Relaxed structures from a DFT study of Au on Al's site in AlN (P63mc)

They can include metastable forms, forms that only their symmetry keeps from distorting, and reference structures, such as a clean host or a free molecule. Many lattices were held, and may come from another functional. Learned potentials proposed many of the starting structures, and made any amorphous part.

A supercell with the defect (79 Al, 1 Au and 80 N atoms, charge +1, net moment 1 μB), relaxed in HSE06:
160
Lattice="-12.4285 0 0 6.2142 -5.3817 9.9579 -1.5536 13.4542 0" pbc="T T T"
Al -12.482 1.846 0.014
Al -9.281 1.837 0.015
Al -6.209 1.799 0
Al -3.119 1.803 -0.001
Al -7.757 4.493 0.003
Al -4.664 4.485 0.003
Al -1.567 4.5 0.001
Al -9.312 7.155 0.002
Al -6.212 7.176 0.003
Al -3.118 7.165 0.003
Al -10.854 9.791 0.018
Al -1.567 9.808 0.012
Al -7.761 9.86 0
Al -4.666 9.865 0
Al -9.256 12.575 0.021
Al -6.213 12.563 0.002
Al -3.168 12.581 0.013
N -7.759 -0.897 1.906
N -4.658 -0.894 1.899
N -1.553 -0.896 1.901
N -9.32 1.795 1.902
N -6.216 1.79 1.898
N -3.106 1.792 1.899
N -0.003 1.797 1.903
N -10.877 4.482 1.898
N -7.766 4.484 1.904
N -4.661 4.483 1.904
N -1.556 4.486 1.899
N -9.319 7.168 1.903
N -6.213 7.175 1.908
N -3.109 7.173 1.903
N -0.001 7.177 1.897
N -10.871 9.857 1.904
N -7.766 9.866 1.903
N -4.66 9.869 1.903
N -1.553 9.864 1.9
N -10.86 -0.902 2.068
Al -10.875 0.948 2.525
Al -7.764 0.9 2.501
Al -4.66 0.899 2.492
Al -1.557 0.901 2.5
Al -9.321 3.597 2.491
Al -6.213 3.584 2.487
Al -3.106 3.587 2.488
Al -0.004 3.598 2.495
Al -10.877 6.276 2.486
Al -7.764 6.276 2.493
Al -4.661 6.275 2.491
Al -1.553 6.278 2.488
Al -9.312 8.958 2.489
Al -6.212 8.969 2.49
Al -3.112 8.964 2.489
Al 0.001 8.964 2.499
Al -10.821 11.629 2.526
Al -1.593 11.636 2.523
Al -7.754 11.659 2.494
Al -4.666 11.661 2.493
N -9.315 -1.797 4.407
N -6.213 -1.788 4.388
N -3.106 -1.788 4.388
N -0.003 -1.796 4.405
N -7.77 0.898 4.395
N -4.66 0.898 4.39
N -1.551 0.897 4.393
N 1.552 0.903 4.407
N -9.325 3.586 4.388
N -6.214 3.582 4.384
N -3.103 3.584 4.387
N -0.001 3.588 4.392
N -7.767 6.279 4.401
N -4.66 6.277 4.399
N -1.551 6.277 4.386
N 1.549 6.276 4.384
N -9.325 8.972 4.383
N -6.214 8.971 4.399
N -3.103 8.972 4.384
N -0.001 8.971 4.393
Al -7.762 -0.892 4.99
Al -4.66 -0.894 4.981
Al -1.557 -0.892 4.99
Al 1.554 -0.896 4.989
Al -9.318 1.797 4.99
Al -6.212 1.791 4.981
Al -3.107 1.792 4.98
Al -0.006 1.799 4.991
Al -7.768 4.473 4.965
Al -4.659 4.472 4.963
Al -1.554 4.484 4.978
Al 1.552 4.485 4.979
Al -9.332 7.178 4.962
Al -6.212 7.175 4.967
Al -3.098 7.178 4.964
Al -0.001 7.173 4.976
Al -7.777 9.873 4.964
Al -4.653 9.873 4.967
Al -1.553 9.861 4.989
Al 1.552 9.86 4.989
N -6.232 -3.578 6.859
N -3.097 -3.581 6.864
N -0.001 -3.588 6.884
N 3.102 -3.586 6.883
N -7.772 -0.893 6.883
N -4.661 -0.9 6.88
N -1.552 -0.895 6.883
N 1.552 -0.897 6.883
N -6.214 1.789 6.881
N -3.106 1.787 6.879
N 0 1.795 6.885
N 3.104 1.792 6.883
N -7.769 4.47 6.863
N -4.659 4.467 6.862
N -1.554 4.484 6.88
N 1.554 4.486 6.88
N -9.337 7.185 6.857
N -6.212 7.175 6.907
N -3.096 7.181 6.863
N -0.001 7.178 6.874
Al -7.798 6.266 7.393
Al -4.632 6.259 7.4
Al -6.221 9.004 7.398
Al -6.22 -1.785 7.465
Al -3.104 -1.787 7.466
Al 0 -1.792 7.471
Al 3.104 -1.791 7.47
Al -7.77 0.899 7.47
Al -4.659 0.896 7.468
Al -1.551 0.897 7.472
Al 1.551 0.897 7.472
Al -6.214 3.582 7.458
Al -3.101 3.577 7.464
Al 0 3.588 7.471
Al 3.102 3.583 7.466
Al -1.547 6.277 7.461
Al 1.547 6.28 7.46
Al -3.106 8.971 7.461
Al -0.002 8.969 7.468
Al 3.1 8.974 7.459
N -4.676 -4.258 9.291
N -4.453 6.152 9.301
N 4.468 6.179 9.286
N -1.555 -4.485 9.368
N 1.551 -4.484 9.369
N 4.652 -4.478 9.365
N -6.23 -1.765 9.365
N -3.099 -1.773 9.367
N 0 -1.794 9.372
N 3.103 -1.789 9.371
N -4.659 0.898 9.369
N -1.545 0.895 9.371
N 1.549 0.893 9.372
N 4.654 0.906 9.37
N -6.213 3.586 9.365
N -3.089 3.561 9.367
N 0.003 3.586 9.372
N 3.094 3.573 9.368
N -1.532 6.274 9.364
N 1.534 6.277 9.363
Au -6.216 7.182 9.941
Al -4.664 -0.893 9.956
Al -6.216 1.784 9.956
